DFT results

Within PET-OMAD-S (machine-learned potential), Sr2Al3 (Fdd2) is found to have a volume of 27.1 Å³ per atom.